## hydroxylated α-cristobalite SiO2(101) (single silanols, 4.9 OH/nm²), band of the bend of OH bonded to Si (mixed with the Si-O stretch of OH bonded to Si; motion of the slab's own bonds; the 3rd highest in wavenumber of 3 such; one mode per cell) at the reacting site before the step B-O-H* + HfCl4 → B-O-HfCl3* + HCl (earlier: BCl3 binds at O-H and loses Cl as HCl, then H2O replaces the grafted group's Cl with OH, releasing HCl (twice)), 1.6 nm² per periodic cell
r2SCAN+rVV10 results
remark: not checked against measurements
IIR per cell (E ⊥ surface): 25 km/mol